First-principles data

Q: What does DFT (r2SCAN) give for Ca2CoCuO4 (Immm) (Immm atomic arrangement with 50% mixed pairs)?
A: The volume is 12.1 Å³/atom.

Task: estimate the DFT-LDA result for Rb2Te5 (C2/m) (remark: doubtful: it includes the strain energy of another functional's geometry).
Answer: E_form -0.50 eV atom⁻¹

Task: estimate the DFT (PBEsol) result for YCuZnAl2 (I4mm).
Answer: volume 17.4 Å³/atom

Q: What does DFT (PBEsol) give for CdSe8Zn7 (P3m1)?
A: The conduction-band effective mass is 0.09 mₑ.

Task: estimate the DFT (r2SCAN) result for Co2NPdV (P4/mmm).
Answer: total magnetic moment per atom 0.81 μ_B/atom

Task: estimate the hybrid DFT (HSE06) result for AgReO4 (I41cd) (remark: doubtful: it relaxed to a cell whose proportions differ from the given one's by over 8%).
Answer: theoretical minimum direct band gap 4.348 eV, directionally averaged hole effective mass (harmonic mean) 3.635 mₑ, shear modulus (VRH average) 5.64 GPa, VRH Young's modulus 15.60 GPa, single-crystal elastic constant C11 24.33 GPa and single-crystal elastic constant C12 14.22 GPa

Task: estimate the DD-RSH-CAM result for Mo2O8PbSr (I-4).
Answer: theoretical band-gap energy 5.41 eV

Q: What does DFT-LDA give for MoN4Zr4 (I4/m)?
A: The DOS near EF (about ±0.2 eV) is 0.243 states/eV per atom.